Calculated properties

1. rutile TiO2 with 1 Ti replaced by Gd and 1 O by F in a supercell of 8 formula units, most stable of the configurations tested, unstressed P1 structure, axes as in ideal rutile with a ≤ b: r2SCAN+rVV10 (remark: not checked against measurements; the cell is polar, so this may be a frozen ferroelectric's response; undoped rutile TiO2 comes out much too soft; includes local shifts around the defects) ionic contribution to the polarization based on formal charges 4.1 μC cm⁻²
2. m-hafnium(IV) oxide, Co_Hf center, Δμ_i = 0 for all elements, relative to the elemental phases: DFT-HSE06 (remark: a hybrid suits this metal reservoir poorly; not checked against measurements) energy of defect formation with the Fermi level at the gap centre 7.22 eV, stable charge state q at midgap E_F -2 e, energy of formation for net charge +1 with the electron chemical potential at the VBM 9.47 eV, energy of formation for net charge 0 with the electron chemical potential at the VBM 9.92 eV, energy of formation for net charge -1 with the electron chemical potential at the VBM 10.75 eV, energy of formation for net charge -2 with the electron chemical potential at the VBM 12.90 eV
3. low-density a-InGaZnO4 model with ρ = 5.53 g·cm⁻³, 24 Zn atoms, melt-quench model no. 6, without defects: DFT-r2SCAN (remark: such values missed their lab check; a learned potential made the glass) avg. ⁶⁷Zn QCC magnitude (C_Q, all sites) 22.7 MHz, magnitude of the ⁶⁷Zn quadrupole coupling constant C_Q averaged over the 20 atoms with 4 O nearest neighbors 23.8 MHz, magnitude of the ⁶⁷Zn quadrupole coupling constant C_Q averaged over the 4 atoms with 5 O nearest neighbors 17.3 MHz
4. tetragonal BaTiO3 (P4mm), Na on Ti's site: DFT-HSE06 (remark: the perfect host is probably unstable at 0 K) minimum stable charge state -3 e
5. amorphous SiO2 with 4.1×10¹⁴ OH/cm², tricarbonyl(trimethylenemethane)ruthenium adsorbed on a full inhibitor layer of butyltrihydroxysilane (bound by Si(nBu)(OH)3 + H* → SiC4H11O2* + H2O; 2.8 per nm²), less one molecule per cell,, surface cell area 1.45 nm²: transition-state theory on optB88-vdW//r2SCAN+rVV10 (remark: not checked against measurements; one patch of a glass that a learned potential made; the slab has a lower form; with estimated vibrations) Arrhenius parameter E_a of molecular desorption at 250 °C 0.80 eV, log10[k_des,mol (s⁻¹)] at 150 °C 8.0, log10[k_des,mol (s⁻¹)] at 250 °C 9.9, log10[k_des,mol (s⁻¹)] at 350 °C 11.1
6. bare Ru(0001), reaction TiCl4 → TiCl3* + Cl* at a full inhibitor layer of (dimethylamino)trimethylsilane (bound by SiMe3(NMe2) → SiC5H14N* + ½ H2; 1.9 per nm²), less one molecule per cell,, 1.57 nm² cell, gas at 10 Pa: transition-state theory on r2SCAN+rVV10 (remark: not checked against measurements; an unconfirmed saddle; the product can fall back, so it assumes a further step that takes 1 s; with estimated vibrations) log10 of the net rate per site in s⁻¹ at 150 °C, ignoring competing reactions -4.7, log10 of the net rate per site in s⁻¹ at 250 °C, ignoring competing reactions -3.6, log10 of the net rate per site in s⁻¹ at 350 °C, ignoring competing reactions -2.9
7. MeCHO adsorbed on hydroxylated α-Al2O3(0001), with 15.3 bridging OH per nm², coverage 0.73 × 10¹⁴ cm⁻², molecular state: HSE06-D3//r2SCAN+rVV10 (remark: not checked against measurements) E_ads (negative for stable adsorption) -0.54 eV
8. gas-phase reaction WCl4(NH2)2 → WCl4(NH2) + NH2: a collision-limit estimate on ωB97M-V//PBE0-D3(BJ) (remark: not checked against measurements; unsure, as CCSD(T) disagrees) upper-bound log10 k(p→∞) at 200 °C, with k in s⁻¹ -1.8, upper-bound log10 k(p→∞) at 300 °C, with k in s⁻¹ 1.9, upper-bound log10 k(p→∞) at 400 °C, with k in s⁻¹ 4.4